Relaxed structures from a DFT study of interstitial F at the Si core of the basal 90° Shockley partial in SiC (P63mc)

They can include metastable forms and reference structures, such as a clean host or a free molecule. Learned potentials proposed many of the starting structures, and made any amorphous part.

The defect in the dipole's cell (C448FSi448, charge +1), relaxed in r2SCAN:
897
Lattice="19.5527 -20.1928 -1.5565 17.7566 20.1928 1.5522 0 0 12.3107" pbc="T T T"
Si 8.976 -2.388 -0.185
C 8.891 -5.507 -0.063
C 17.597 -17.964 -0.006
Si 19.387 -17.339 -0.004
C 19.463 -15.447 -0.008
Si 15.946 -14.793 -0.009
Si 21.251 -14.821 -0.009
C 15.972 -12.905 -0.01
C 21.287 -12.919 -0.012
Si 14.207 -12.276 -0.011
Si 19.516 -12.286 -0.01
Si 24.856 -12.307 -0.019
C 14.204 -10.405 -0.013
C 19.522 -10.395 -0.011
C 24.867 -10.395 -0.014
Si 12.428 -9.794 -0.014
Si 17.743 -9.765 -0.01
Si 23.085 -9.754 -0.012
Si 28.434 -9.758 -0.016
C 12.411 -7.921 -0.02
C 17.719 -7.873 -0.01
C 23.076 -7.842 -0.01
C 28.444 -7.826 -0.01
Si 8.883 -7.355 -0.036
Si 14.17 -7.285 -0.013
Si 19.488 -7.241 -0.01
Si 24.857 -7.197 -0.009
Si 30.237 -7.204 -0.017
C 14.128 -5.408 -0.009
C 19.433 -5.35 -0.009
C 24.826 -5.282 -0.004
C 30.266 -5.283 -0.02
Si 10.645 -4.889 -0.02
Si 5.413 -4.814 -0.021
Si 15.871 -4.749 -0.007
Si 21.196 -4.706 -0.01
Si 32.093 -4.696 -0.009
Si 26.615 -4.619 0.03
C 10.653 -3.058 -0.01
C 5.496 -2.927 -0.019
C 15.77 -2.858 0
C 21.077 -2.809 -0.012
C 32.185 -2.791 -0.012
Si 13.985 -2.255 0.002
Si 3.797 -2.238 0.012
Si 19.255 -2.197 -0.006
Si 24.617 -2.114 0.015
Si 30.406 -2.118 -0.018
C 13.78 -0.367 0.026
C 19.04 -0.312 -0.003
C 36.029 -0.303 0.001
C 30.778 -0.225 -0.007
C 26.55 -2.68 0.093
C 4.062 -0.345 0.073
Si 5.939 0.244 0.123
Si 11.988 0.229 0.07
Si 27.11 0.527 0.344
Si 9.406 0.204 1.201
C 8.075 -3.03 1.363
Si 25.043 0.535 1.406
C 8.968 2.096 1.413
C 20.244 -17.979 1.538
C 22.126 -15.464 1.531
C 16.811 -15.433 1.529
Si 18.591 -14.806 1.529
Si 23.926 -14.849 1.523
C 13.326 -12.886 1.529
C 18.625 -12.912 1.528
C 23.956 -12.936 1.522
Si 16.859 -12.281 1.528
Si 22.182 -12.293 1.526
C 11.548 -10.416 1.525
C 16.86 -10.399 1.527
C 22.192 -10.392 1.527
C 27.541 -10.404 1.522
Si 9.772 -9.81 1.522
Si 15.084 -9.778 1.527
Si 20.409 -9.761 1.528
Si 25.762 -9.752 1.525
C 9.765 -7.947 1.51
C 15.062 -7.896 1.525
C 20.39 -7.861 1.529
C 25.763 -7.827 1.529
Si 11.529 -7.328 1.525
Si 16.822 -7.257 1.529
Si 22.165 -7.225 1.529
Si 27.55 -7.186 1.533
C 6.259 -5.458 1.515
C 11.509 -5.467 1.528
C 16.77 -5.373 1.531
C 22.115 -5.33 1.53
C 27.56 -5.262 1.544
Si 8.032 -4.879 1.457
Si 13.24 -4.789 1.529
Si 18.522 -4.727 1.531
Si 23.886 -4.677 1.533
Si 29.39 -4.655 1.533
C 2.897 -2.872 1.543
C 13.166 -2.898 1.54
C 18.406 -2.833 1.533
C 23.763 -2.782 1.537
C 29.465 -2.752 1.535
Si 6.377 -2.359 1.526
Si 11.395 -2.312 1.525
Si 16.603 -2.217 1.541
Si 21.922 -2.175 1.534
Si 33.139 -2.182 1.538
C 21.661 -0.293 1.539
C 33.415 -0.289 1.539
Si 19.869 0.329 1.544
Si 35.203 0.337 1.544
Si 29.95 0.399 1.535
C 14.376 2.178 1.549
C 19.711 2.222 1.542
C 24.9 2.387 1.547
Si 5.189 2.798 1.545
Si 10.751 2.758 1.515
Si 16.145 2.823 1.545
Si 21.451 2.869 1.54
C 5.253 4.7 1.536
C 10.687 4.662 1.53
C 16.063 4.714 1.541
C 21.388 4.752 1.544
C 31.925 4.778 1.545
Si 7.06 5.31 1.509
Si 12.467 5.317 1.538
Si 17.831 5.357 1.541
Si 23.137 5.407 1.55
Si 28.423 5.452 1.547
C 7.08 7.233 1.527
C 12.443 7.229 1.54
C 17.795 7.252 1.542
C 23.115 7.283 1.545
C 28.425 7.314 1.541
Si 10.655 7.856 1.537
Si 16.011 7.871 1.542
Si 21.337 7.889 1.543
Si 26.649 7.912 1.546
C 10.659 9.776 1.541
C 16.007 9.766 1.543
C 21.328 9.765 1.541
C 26.643 9.771 1.537
Si 14.23 10.403 1.544
Si 19.558 10.396 1.543
Si 24.867 10.382 1.539
C 24.867 12.248 1.534
C 14.254 12.31 1.547
C 19.574 12.287 1.545
Si 16.044 12.928 1.547
Si 21.35 12.898 1.542
C 21.393 14.78 1.543
Si 27.665 -2.093 1.596
C 11.154 -0.422 1.591
C 1.356 -0.317 1.555
C 16.383 -0.331 1.558
Si 3.163 0.303 1.57
Si 14.562 0.285 1.582
C 3.361 2.195 1.553
C 30.092 2.286 1.56
Si 31.871 2.897 1.55
Si 26.655 2.984 1.592
C 26.662 4.838 1.567
C 16.103 14.823 1.55
Si 17.9 15.448 1.551
C 18.016 17.345 1.557
Si 16.272 17.993 1.556
C 28.161 -0.234 1.686
C 6.75 -0.523 1.759
C 8.28 -0.528 2.472
Si 8.811 -2.359 2.905
Si 8.883 -7.342 3.045
C 8.88 -5.483 3.019
Si 10.618 -4.834 3.049
Si 24.674 -2.121 3.041
C 24.392 -0.238 3
C 30.83 -0.249 3.028
Si 22.532 0.361 3.049
Si 7.945 2.72 2.972
C 7.956 4.644 3.026
C 17.583 -17.964 3.07
Si 19.378 -17.339 3.072
C 19.457 -15.447 3.069
Si 15.953 -14.782 3.069
Si 21.247 -14.82 3.067
C 15.978 -12.899 3.068
C 21.285 -12.919 3.065
Si 14.209 -12.278 3.069
Si 19.514 -12.287 3.067
Si 24.858 -12.309 3.058
C 14.206 -10.408 3.067
C 19.521 -10.395 3.067
C 24.868 -10.396 3.063
Si 12.431 -9.798 3.064
Si 17.742 -9.767 3.067
Si 23.086 -9.755 3.066
Si 28.434 -9.758 3.064
C 12.417 -7.931 3.059
C 17.718 -7.875 3.068
C 23.077 -7.843 3.067
C 28.444 -7.827 3.073
Si 14.172 -7.286 3.063
Si 19.487 -7.242 3.068
Si 24.858 -7.198 3.067
Si 30.237 -7.205 3.076
C 14.131 -5.409 3.064
C 19.431 -5.353 3.07
C 24.831 -5.286 3.068
C 30.266 -5.285 3.085
Si 5.413 -4.819 3.065
Si 15.871 -4.748 3.07
Si 21.194 -4.709 3.069
Si 32.094 -4.699 3.077
Si 26.621 -4.62 3.072
C 5.502 -2.942 3.073
C 10.576 -2.939 3.055
C 15.766 -2.855 3.077
C 21.071 -2.817 3.071
C 32.192 -2.801 3.083
C 26.572 -2.683 3.07
Si 3.793 -2.248 3.082
Si 13.975 -2.249 3.084
Si 19.252 -2.2 3.074
Si 30.422 -2.114 3.076
C 13.693 -0.367 3.139
C 3.981 -0.35 3.112
C 19.03 -0.316 3.075
C 36.026 -0.303 3.09
Si 5.773 0.241 3.147
Si 0.525 0.322 3.101
Si 17.233 0.312 3.086
Si 32.58 0.361 3.066
C 6.074 2.132 3.068
C 11.659 2.12 3.085
C 17.061 2.205 3.081
C 22.344 2.248 3.078
C 32.718 2.254 3.081
C 27.525 2.372 3.137
Si 2.499 2.833 3.095
Si 13.448 2.783 3.089
Si 18.812 2.846 3.078
Si 24.058 2.933 3.097
Si 34.497 2.872 3.081
Si 29.277 2.998 3.093
C 13.374 4.683 3.08
C 18.734 4.732 3.079
C 24.025 4.801 3.097
C 29.3 4.846 3.082
Si 9.76 5.281 3.064
Si 15.153 5.337 3.081
Si 20.492 5.377 3.081
Si 25.777 5.442 3.102
Si 31.072 5.435 3.083
C 9.759 7.211 3.075
C 15.12 7.241 3.081
C 20.46 7.264 3.081
C 25.768 7.307 3.088
Si 7.98 7.866 3.069
Si 13.332 7.862 3.081
Si 18.68 7.88 3.081
Si 23.991 7.904 3.084
Si 29.31 7.915 3.081
C 13.332 9.77 3.083
C 18.672 9.766 3.081
C 23.983 9.768 3.079
Si 11.554 10.421 3.081
Si 16.899 10.399 3.082
Si 22.211 10.39 3.08
C 11.571 12.347 3.085
C 16.921 12.298 3.085
C 22.218 12.269 3.08
Si 13.371 12.949 3.086
Si 18.703 12.917 3.084
Si 23.992 12.867 3.073
C 18.759 14.807 3.088
C 13.419 14.851 3.088
Si 20.545 15.426 3.085
Si 15.233 15.463 3.09
C 15.345 17.362 3.093
Si 18.922 17.979 3.097
Si 11.816 0.219 3.186
Si 27.875 0.561 3.419
Si 8.343 0.214 4.293
C 8.061 -3.009 4.496
Si 29.97 0.536 4.477
C 8.797 2.082 4.503
C 20.241 -17.978 4.609
C 22.124 -15.462 4.604
C 16.808 -15.435 4.608
Si 18.59 -14.808 4.609
Si 23.925 -14.847 4.597
C 13.322 -12.894 4.607
C 18.625 -12.913 4.607
C 23.956 -12.935 4.597
Si 16.859 -12.281 4.607
Si 22.182 -12.293 4.603
C 11.549 -10.416 4.604
C 16.86 -10.399 4.607
C 22.192 -10.392 4.604
C 27.54 -10.406 4.599
Si 9.772 -9.811 4.598
Si 15.084 -9.777 4.605
Si 20.41 -9.76 4.605
Si 25.762 -9.752 4.603
C 9.765 -7.949 4.583
C 15.061 -7.894 4.604
C 20.392 -7.859 4.606
C 25.762 -7.827 4.607
Si 11.528 -7.325 4.589
Si 16.822 -7.257 4.606
Si 22.169 -7.223 4.606
Si 27.545 -7.179 4.611
C 6.26 -5.464 4.597
C 11.507 -5.462 4.582
C 16.768 -5.373 4.608
C 22.123 -5.324 4.607
C 27.535 -5.241 4.622
Si 8.023 -4.87 4.556
Si 13.247 -4.8 4.603
Si 18.521 -4.728 4.609
Si 23.9 -4.669 4.605
Si 29.341 -4.606 4.61
C 2.9 -2.867 4.623
C 13.18 -2.92 4.612
C 18.403 -2.835 4.612
C 23.804 -2.765 4.596
C 29.34 -2.627 4.608
Si 11.414 -2.365 4.625
Si 6.381 -2.3 4.609
Si 16.603 -2.218 4.616
Si 21.939 -2.174 4.601
Si 33.139 -2.176 4.614
C 1.376 -0.318 4.646
C 16.394 -0.332 4.623
C 21.681 -0.293 4.579
C 33.371 -0.283 4.617
Si 14.586 0.287 4.639
Si 19.876 0.329 4.601
Si 35.175 0.338 4.623
Si 25.103 0.39 4.589
C 3.377 2.19 4.636
C 14.391 2.181 4.622
C 19.71 2.221 4.615
C 24.951 2.286 4.627
C 30.141 2.385 4.622
Si 10.682 2.686 4.598
Si 5.21 2.784 4.629
Si 16.152 2.826 4.62
Si 21.449 2.868 4.614
Si 31.895 2.935 4.62
C 10.654 4.621 4.61
C 5.26 4.689 4.616
C 16.067 4.716 4.618
C 21.387 4.752 4.618
C 26.66 4.83 4.644
C 31.942 4.805 4.62
Si 7.067 5.297 4.588
Si 12.45 5.297 4.615
Si 17.833 5.359 4.618
Si 23.132 5.42 4.623
Si 28.424 5.446 4.63
C 7.082 7.225 4.604
C 12.435 7.218 4.617
C 17.797 7.253 4.619
C 23.112 7.291 4.622
C 28.425 7.311 4.623
Si 10.653 7.857 4.614
Si 16.011 7.872 4.619
Si 21.335 7.892 4.62
Si 26.65 7.913 4.624
C 10.658 9.776 4.619
C 16.007 9.767 4.621
C 21.327 9.767 4.619
C 26.643 9.771 4.615
Si 14.23 10.405 4.621
Si 19.557 10.397 4.621
Si 24.868 10.384 4.616
C 14.254 12.313 4.624
C 19.573 12.286 4.622
C 24.868 12.253 4.611
Si 16.044 12.929 4.625
Si 21.349 12.897 4.62
C 16.102 14.824 4.628
C 21.393 14.778 4.622
Si 17.9 15.449 4.628
C 18.015 17.348 4.635
Si 16.269 17.993 4.635
Si 27.379 -2.068 4.665
C 6.598 -0.403 4.688
Si 3.193 0.298 4.67
Si 26.661 2.973 4.663
C 11.023 -0.536 4.835
C 26.883 -0.234 4.78
C 9.483 -0.556 5.513
Si 8.976 -2.388 5.97
C 17.592 -17.964 6.142
Si 19.385 -17.339 6.147
C 19.461 -15.448 6.146
Si 15.945 -14.793 6.146
Si 21.251 -14.821 6.145
C 15.971 -12.906 6.146
C 21.287 -12.919 6.143
Si 14.206 -12.278 6.145
Si 19.516 -12.286 6.144
Si 24.856 -12.308 6.136
C 14.204 -10.407 6.144
C 19.522 -10.395 6.144
C 24.867 -10.395 6.141
Si 12.428 -9.794 6.142
Si 17.743 -9.765 6.144
Si 23.085 -9.754 6.143
Si 28.434 -9.759 6.139
C 12.411 -7.921 6.136
C 17.719 -7.874 6.145
C 23.076 -7.843 6.145
C 28.444 -7.828 6.145
Si 8.884 -7.355 6.12
Si 14.169 -7.285 6.143
Si 19.488 -7.241 6.145
Si 24.857 -7.199 6.146
Si 30.236 -7.205 6.139
C 8.891 -5.507 6.092
C 14.128 -5.409 6.146
C 19.433 -5.351 6.146
C 30.263 -5.283 6.137
Si 10.645 -4.889 6.136
Si 5.413 -4.814 6.134
Si 15.871 -4.75 6.148
Si 21.196 -4.707 6.144
Si 32.087 -4.69 6.146
C 10.653 -3.058 6.146
C 5.496 -2.928 6.137
C 21.077 -2.812 6.14
C 32.169 -2.782 6.143
Si 19.255 -2.198 6.147
Si 30.381 -2.11 6.13
C 19.04 -0.313 6.148
C 24.227 -0.259 6.098
C 30.641 -0.216 6.097
Si 22.473 0.353 6.125
Si 32.508 0.372 6.128
C 11.686 2.121 6.141
C 22.335 2.248 6.148
Si 7.956 2.724 6.091
Si 24.051 2.94 6.146
C 7.96 4.647 6.126
Si 9.76 5.285 6.144
Si 7.98 7.865 6.146
C 24.828 -5.284 6.15
Si 26.617 -4.623 6.181
C 15.769 -2.859 6.155
C 26.561 -2.685 6.238
Si 13.985 -2.255 6.158
Si 3.798 -2.239 6.167
Si 24.633 -2.119 6.164
C 13.779 -0.367 6.182
C 4.064 -0.346 6.229
C 36.028 -0.305 6.151
Si 11.987 0.228 6.225
Si 0.516 0.323 6.169
Si 17.227 0.311 6.163
C 6.104 2.141 6.184
C 17.059 2.204 6.16
C 32.704 2.255 6.158
C 27.509 2.351 6.22
Si 2.495 2.836 6.168
Si 13.46 2.795 6.152
Si 18.813 2.843 6.156
Si 29.267 2.947 6.17
Si 34.492 2.869 6.16
C 13.379 4.689 6.155
C 18.734 4.73 6.157
C 24.022 4.805 6.154
C 29.292 4.814 6.169
Si 15.156 5.34 6.155
Si 20.492 5.376 6.157
Si 25.775 5.445 6.173
Si 31.064 5.424 6.16
C 9.76 7.214 6.152
C 15.122 7.242 6.157
C 20.46 7.263 6.158
C 25.767 7.308 6.165
Si 13.333 7.861 6.155
Si 18.679 7.88 6.159
Si 23.99 7.904 6.16
Si 29.31 7.916 6.16
C 13.334 9.767 6.158
C 18.672 9.766 6.159
C 23.983 9.769 6.156
Si 11.556 10.416 6.159
Si 16.898 10.399 6.16
Si 22.211 10.39 6.158
C 11.576 12.336 6.164
C 16.921 12.298 6.163
C 22.219 12.269 6.158
Si 13.372 12.948 6.165
Si 18.703 12.918 6.162
Si 23.993 12.864 6.152
C 13.422 14.849 6.17
C 18.759 14.808 6.165
Si 20.546 15.429 6.164
Si 15.232 15.465 6.168
C 15.343 17.365 6.173
Si 18.925 17.979 6.177
Si 5.94 0.244 6.279
Si 27.164 0.537 6.494
Si 9.406 0.204 7.356
C 8.075 -3.03 7.518
Si 8.032 -4.879 7.612
C 33.388 -0.285 7.647
Si 25.042 0.545 7.559
C 8.968 2.096 7.569
C 20.243 -17.978 7.69
C 22.126 -15.464 7.685
C 16.815 -15.429 7.684
Si 18.594 -14.804 7.684
Si 23.926 -14.849 7.677
C 13.322 -12.893 7.685
C 18.626 -12.91 7.683
C 23.957 -12.936 7.677
Si 16.86 -12.279 7.682
Si 22.182 -12.293 7.681
C 11.548 -10.417 7.682
C 16.86 -10.398 7.682
C 22.192 -10.392 7.682
C 27.541 -10.405 7.678
Si 9.772 -9.81 7.678
Si 15.084 -9.778 7.682
Si 20.409 -9.761 7.683
Si 25.761 -9.753 7.68
C 9.765 -7.947 7.666
C 15.062 -7.896 7.681
C 20.39 -7.861 7.684
C 25.763 -7.828 7.684
Si 11.529 -7.328 7.681
Si 16.822 -7.258 7.684
Si 22.165 -7.226 7.684
Si 27.55 -7.188 7.688
C 6.259 -5.458 7.671
C 11.509 -5.467 7.684
C 16.77 -5.373 7.686
C 22.115 -5.33 7.685
C 27.558 -5.265 7.699
Si 13.24 -4.789 7.684
Si 18.522 -4.727 7.686
Si 23.886 -4.678 7.685
Si 29.388 -4.656 7.691
C 2.896 -2.872 7.697
C 13.166 -2.898 7.696
C 18.406 -2.833 7.687
C 23.763 -2.781 7.684
C 29.459 -2.749 7.695
Si 6.377 -2.359 7.682
Si 11.395 -2.312 7.681
Si 16.603 -2.217 7.695
Si 21.923 -2.175 7.683
Si 33.131 -2.179 7.683
Si 27.653 -2.118 7.749
C 11.154 -0.422 7.747
C 1.357 -0.317 7.708
C 16.382 -0.331 7.712
C 21.667 -0.293 7.674
Si 3.164 0.303 7.724
Si 14.562 0.285 7.737
Si 19.871 0.33 7.688
Si 35.189 0.337 7.677
Si 29.937 0.408 7.696
C 3.361 2.195 7.707
C 14.376 2.178 7.704
C 19.712 2.222 7.693
C 30.088 2.286 7.71
C 24.897 2.394 7.701
Si 5.189 2.798 7.7
Si 10.751 2.758 7.67
Si 16.145 2.823 7.699
Si 21.452 2.87 7.689
Si 31.87 2.898 7.698
Si 26.644 3.006 7.734
C 5.253 4.7 7.691
C 10.687 4.662 7.686
C 16.063 4.714 7.696
C 21.388 4.752 7.696
C 26.66 4.848 7.725
C 31.923 4.777 7.701
Si 7.06 5.31 7.664
Si 12.467 5.317 7.694
Si 17.831 5.357 7.696
Si 23.137 5.408 7.701
Si 28.424 5.45 7.705
C 7.08 7.233 7.682
C 12.443 7.229 7.695
C 17.795 7.252 7.697
C 23.115 7.284 7.7
C 28.426 7.312 7.7
Si 10.655 7.856 7.693
Si 16.01 7.871 7.697
Si 21.337 7.889 7.697
Si 26.649 7.912 7.702
C 10.659 9.776 7.697
C 16.007 9.766 7.699
C 21.328 9.765 7.697
C 26.644 9.771 7.693
Si 14.23 10.403 7.699
Si 19.558 10.396 7.698
Si 24.867 10.381 7.694
C 24.867 12.248 7.69
C 14.254 12.311 7.703
C 19.574 12.287 7.7
Si 16.044 12.929 7.703
Si 21.35 12.898 7.697
C 16.101 14.824 7.706
C 21.393 14.779 7.699
Si 17.899 15.448 7.706
C 18.014 17.345 7.712
Si 16.269 17.993 7.71
C 6.75 -0.523 7.914
C 28.15 -0.246 7.871
C 8.28 -0.528 8.627
Si 8.811 -2.359 9.061
C 24.346 -0.235 9.143
Si 7.945 2.72 9.127
C 17.591 -17.961 9.224
Si 19.384 -17.337 9.227
C 19.46 -15.445 9.224
Si 15.963 -14.774 9.225
Si 21.25 -14.819 9.223
C 15.98 -12.895 9.223
C 21.286 -12.918 9.22
Si 14.208 -12.28 9.224
Si 19.515 -12.285 9.222
Si 24.858 -12.309 9.213
C 14.206 -10.409 9.222
C 19.521 -10.394 9.223
C 24.868 -10.396 9.219
Si 12.431 -9.798 9.219
Si 17.742 -9.766 9.222
Si 23.085 -9.755 9.221
Si 28.434 -9.758 9.22
C 12.417 -7.931 9.214
C 17.719 -7.875 9.223
C 23.075 -7.843 9.223
C 28.444 -7.825 9.229
Si 8.883 -7.342 9.2
Si 14.172 -7.286 9.218
Si 19.487 -7.242 9.223
Si 24.857 -7.2 9.223
Si 30.237 -7.204 9.232
C 8.88 -5.483 9.175
C 14.131 -5.409 9.219
C 19.431 -5.352 9.225
C 24.827 -5.288 9.223
C 30.266 -5.281 9.242
Si 5.413 -4.819 9.22
Si 10.618 -4.833 9.204
Si 15.871 -4.748 9.225
Si 21.194 -4.708 9.224
Si 32.095 -4.698 9.232
Si 26.615 -4.629 9.225
C 5.501 -2.942 9.228
C 10.576 -2.939 9.211
C 15.766 -2.854 9.232
C 21.071 -2.814 9.223
C 32.192 -2.798 9.239
C 26.554 -2.696 9.215
Si 3.792 -2.248 9.237
Si 13.976 -2.248 9.24
Si 19.252 -2.199 9.227
Si 24.656 -2.12 9.193
Si 30.423 -2.116 9.239
C 19.032 -0.314 9.224
C 36.018 -0.301 9.231
C 30.861 -0.23 9.18
Si 17.233 0.312 9.239
Si 22.505 0.365 9.192
Si 32.631 0.366 9.188
C 6.073 2.132 9.223
C 11.659 2.12 9.241
C 17.061 2.205 9.235
C 22.334 2.25 9.231
C 32.732 2.26 9.232
Si 2.498 2.833 9.249
Si 13.448 2.783 9.244
Si 18.812 2.846 9.231
Si 34.51 2.877 9.232
Si 29.285 2.966 9.242
C 7.956 4.644 9.181
C 13.374 4.683 9.235
C 18.734 4.732 9.234
C 29.293 4.819 9.245
Si 9.76 5.281 9.22
Si 15.153 5.337 9.236
Si 20.492 5.377 9.235
Si 31.068 5.429 9.238
C 9.759 7.211 9.23
C 15.12 7.24 9.236
C 20.46 7.264 9.236
C 25.766 7.307 9.244
Si 7.98 7.865 9.225
Si 13.332 7.862 9.236
Si 18.68 7.88 9.236
Si 23.989 7.904 9.239
Si 29.308 7.915 9.239
C 13.332 9.77 9.238
C 18.672 9.766 9.237
C 23.983 9.768 9.234
Si 11.554 10.421 9.237
Si 16.899 10.399 9.238
Si 22.21 10.39 9.235
C 11.57 12.348 9.241
C 16.921 12.298 9.24
C 22.218 12.269 9.235
Si 18.703 12.917 9.24
Si 23.992 12.867 9.229
Si 13.37 12.951 9.24
C 18.759 14.807 9.243
C 13.417 14.854 9.242
Si 20.545 15.427 9.24
Si 15.23 15.465 9.244
C 15.338 17.365 9.247
C 13.694 -0.367 9.294
C 3.98 -0.35 9.267
Si 5.772 0.241 9.302
Si 11.817 0.219 9.342
Si 0.522 0.323 9.25
C 27.506 2.355 9.291
Si 24.045 2.938 9.251
C 24.02 4.803 9.252
Si 25.772 5.445 9.259
Si 18.922 17.979 9.251
Si 27.496 0.54 9.411
Si 8.342 0.213 10.448
F 28.817 0.217 10.533
C 9.766 -7.949 10.739
Si 11.528 -7.325 10.744
C 11.507 -5.461 10.737
Si 8.023 -4.87 10.711
C 8.06 -3.009 10.651
C 21.668 -0.29 10.733
Si 30.388 0.578 10.737
C 8.797 2.082 10.658
Si 7.067 5.297 10.743
C 20.242 -17.976 10.766
C 22.125 -15.462 10.76
C 16.814 -15.431 10.764
Si 18.595 -14.805 10.765
Si 23.925 -14.847 10.753
C 13.321 -12.895 10.763
C 18.627 -12.911 10.762
C 23.956 -12.935 10.753
Si 16.86 -12.279 10.764
Si 22.182 -12.293 10.758
C 11.549 -10.417 10.758
C 16.86 -10.398 10.762
C 22.192 -10.392 10.76
C 27.54 -10.406 10.755
Si 9.772 -9.811 10.753
Si 15.084 -9.776 10.76
Si 20.41 -9.759 10.761
Si 25.762 -9.751 10.758
C 15.061 -7.894 10.759
C 20.392 -7.859 10.762
C 25.761 -7.825 10.762
Si 16.822 -7.257 10.761
Si 22.168 -7.222 10.762
Si 27.545 -7.176 10.768
C 6.26 -5.464 10.752
C 16.769 -5.372 10.764
C 22.122 -5.323 10.763
C 27.535 -5.235 10.779
Si 13.247 -4.8 10.758
Si 18.522 -4.726 10.764
Si 23.898 -4.668 10.761
Si 29.342 -4.599 10.769
C 2.899 -2.866 10.777
C 13.18 -2.92 10.768
C 18.405 -2.834 10.767
C 23.798 -2.762 10.752
C 29.337 -2.613 10.77
Si 11.415 -2.365 10.781
Si 6.381 -2.3 10.764
Si 16.604 -2.217 10.771
Si 21.933 -2.17 10.756
Si 33.147 -2.179 10.769
Si 27.325 -2.075 10.817
C 6.598 -0.403 10.844
C 1.371 -0.317 10.799
C 16.396 -0.331 10.778
C 33.391 -0.278 10.767
Si 3.191 0.299 10.824
Si 14.588 0.287 10.795
Si 19.868 0.33 10.755
Si 35.193 0.341 10.775
Si 24.985 0.386 10.765
C 3.375 2.19 10.791
C 14.392 2.181 10.777
C 19.705 2.222 10.77
C 24.923 2.286 10.785
C 30.182 2.381 10.782
Si 10.682 2.686 10.754
Si 5.209 2.784 10.784
Si 16.153 2.826 10.775
Si 21.443 2.869 10.77
Si 26.64 2.965 10.833
Si 31.937 2.963 10.778
C 10.654 4.621 10.765
C 5.26 4.69 10.771
C 16.067 4.715 10.774
C 21.384 4.753 10.774
C 26.654 4.821 10.798
C 31.951 4.816 10.778
Si 12.45 5.297 10.771
Si 17.834 5.358 10.773
Si 23.13 5.42 10.78
Si 28.419 5.436 10.788
C 7.082 7.225 10.76
C 12.435 7.218 10.773
C 17.797 7.253 10.775
C 23.111 7.291 10.777
C 28.423 7.304 10.778
Si 10.653 7.857 10.77
Si 16.012 7.871 10.774
Si 21.335 7.892 10.775
Si 26.649 7.911 10.78
C 10.658 9.777 10.774
C 16.007 9.767 10.776
C 21.327 9.767 10.774
C 26.643 9.769 10.77
Si 14.231 10.405 10.776
Si 19.556 10.397 10.776
Si 24.868 10.383 10.772
C 14.254 12.313 10.778
C 19.573 12.286 10.778
C 24.868 12.252 10.767
Si 16.044 12.929 10.779
Si 21.349 12.897 10.775
C 16.102 14.825 10.782
C 21.392 14.778 10.777
Si 17.9 15.45 10.783
C 18.014 17.349 10.789
Si 16.267 17.994 10.787
C 26.698 -0.261 10.896
C 11.023 -0.535 10.991
C 9.483 -0.556 11.668
Si 7.956 2.724 12.246
C 24.17 -0.263 12.283
Si 0.518 0.324 12.326
Si 17.227 0.312 12.32
Si 22.439 0.355 12.296
Si 32.605 0.369 12.334
C 6.104 2.141 12.34
C 11.686 2.121 12.296
C 17.058 2.204 12.317
C 22.324 2.249 12.307
C 32.727 2.26 12.32
Si 2.496 2.836 12.324
Si 13.46 2.795 12.307
Si 18.812 2.843 12.313
Si 24.041 2.94 12.311
Si 29.268 2.934 12.339
Si 34.509 2.876 12.321
C 7.96 4.647 12.281
C 13.379 4.689 12.31
C 18.734 4.73 12.313
C 24.018 4.804 12.313
C 29.293 4.804 12.321
Si 9.76 5.285 12.299
Si 15.156 5.34 12.311
Si 20.492 5.375 12.314
Si 25.774 5.439 12.334
Si 31.064 5.424 12.319
C 9.76 7.214 12.307
C 15.122 7.242 12.312
C 20.46 7.263 12.314
C 25.767 7.304 12.32
Si 7.98 7.865 12.302
Si 13.333 7.861 12.311
Si 18.679 7.879 12.314
Si 23.99 7.903 12.316
Si 29.309 7.916 12.314
C 13.334 9.767 12.313
C 18.672 9.766 12.315
C 23.983 9.767 12.311
Si 11.556 10.416 12.314
Si 16.899 10.399 12.315
Si 22.211 10.39 12.313
C 11.577 12.336 12.318
C 16.921 12.298 12.318
C 22.219 12.268 12.313
Si 13.373 12.947 12.319
Si 18.703 12.918 12.317
Si 23.993 12.864 12.308
C 13.425 14.848 12.323
C 18.759 14.809 12.32
Si 20.545 15.429 12.319
Si 15.235 15.463 12.323
C 15.349 17.364 12.327
Si 18.924 17.98 12.332
C 27.508 2.335 12.363
